DFT results

When the Ca4Bi2O(001)/Ca4As2O(001) heterointerface is calculated with r²SCAN+rVV10 with HSE06 band edges, the VBO (Ca4Bi2O relative to Ca4As2O) is 1.76 eV and the CBO (Ca4Bi2O relative to Ca4As2O) is 0.826 eV.

We ran r²SCAN+rVV10 on Pm-3m TmTl(100) on Pnma SrHfO3(010) and found that its shortest distance across the interface is 2.25 Å and its interface dipole potential is 1.76 eV.

When Fm-3m TiN(100) on Fm-3m KCl(100) is calculated with r²SCAN+rVV10 with HSE06 band edges (remark: this method failed a lab check: a barrier's change between two metals on one substrate), the electron Schottky barrier is 1.66 eV and the hole Schottky barrier is 4.94 eV.

When I41/amd NbBO4(110) on Fm-3m PbTe(111) is calculated with r²SCAN+rVV10, the work of interfacial separation is 0.304 J/m², the shortest distance across the interface is 2.73 Å and the interface dipole potential is 1.12 eV.